First-principles data

Zr4PN2 (space group Cmcm)
functional: BEEF-vdW
density of states within about 0.4 eV of the Fermi level: 0.468 states/eV per atom